Calculated properties

Q: What does PBE+D3(BJ) give for Rb2CdI2Cl2 (I4/mmm) (remark: doubtful: the cell and its end members may not have kept one structure)?
A: The alloy formation enthalpy from the I4/mmm parent compounds Rb2CdCl4 and Rb2CdI4 is -40.71 meV per atom.